First-principles data

r²SCAN molecular dynamics predicts that the recoil ejection of OH from the surface of hydroxylated monoclinic HfO2(-111) with 2.3 terminal OH and 2.3 bridging OH per nm² (entire OH fragment knocked perpendicularly away from the surface, initially held by 2 O–Hf bonds with its O atom 1.22 Å lower than the highest atom, lateral cell area 1.31 nm², 0 K) (remark: not checked against measurements; the threshold for a recoil of one of its atoms alone could be quite different) has a recoil energy threshold of 7.78 eV and a recoil threshold energy normalised by the frozen-atom removal energy of 1.15.